compound & space group & system & theory & result \\
\hline
MgCd3S2Se2 & Fmm2 & As at the S position, substituted fraction x = 1/8 & r2SCAN & unit-cell parameter a 8.501 Å; unit-cell parameter b 8.525 Å; c-axis lattice parameter 11.75 Å; ⟨dNN⟩ (dopant site, 4-fold coordination) 2.616 Å; lattice volume change on a per-atom basis 0.914 % \\
Ti2NbSn & Fm-3m & neutral Ti vacancy, 32-atom cell & r2SCAN & density of states N(E) averaged over approximately EF ± 0.4 eV 0.777 states/eV per atom \\
Zr6FeSi2 & P31m & - & rMS-RPBEl & density of states N(E) averaged over approximately EF ± 0.4 eV 1.038 states/eV per atom \\
ordered Si0.5Ge0.25Sn0.25(110) surface & Fmm2 & 13.0 Å thick hydrogen-passivated film & HISS & conduction band minimum below the vacuum level 3.70 eV \\